Within GGA-PBEsol, the Pt_Pd defect in TaPdCu4 [F-43m] (1 in every 4 substituted) is found to have a ΔE_sub of -0.5 eV.
The P_N defect in La2ZnN2 [I4/mmm] (1 in every 10 substituted) was studied in SOGGA (remark: doubtful: it includes the strain energy of another functional's geometry), where its ΔE_sub equals 1.0 eV.